(100)-oriented Si slab with a 2×1 reconstruction and every dimer atom singly terminated by Cl, one impact of a neutral 25 eV Cl atom, incident along the normal, on a line that passes 1.91 Å from Si 1.2 Å below the top and 0.14 Å from Si 2.5 Å below the top, slab at 0 K, at the moment of the greatest force on the projectile
functional: r2SCAN molecular dynamics
remark: one trajectory, not a mean
force felt by the impacting particle: 43.6 eV/Å
separation between the projectile and its nearest Si neighbour: 1.49 angstrom
E_kin,proj: 6.16 eV

rearranged amorphous Si3N4 with F and NH, one impact of a neutral 25 eV H atom, incident along the normal, aimed at a point 0.1 Å from the highest Si atom, on a line that passes 0.69 Å from F 0.6 Å above the top and 0.10 Å from Si 0.8 Å below the top, slab at 0 K, at the moment of the greatest force on the projectile
functional: r2SCAN molecular dynamics
remark: one trajectory, not a mean; a learned potential made the glass
force felt by the impacting particle: 73.0 eV/Å
separation between the projectile and its nearest Si neighbour: 0.77 angstrom
instantaneous penetration depth of the projectile from the topmost host atom (negative above it): 0.57 angstrom
E_kin,proj: 4.16 eV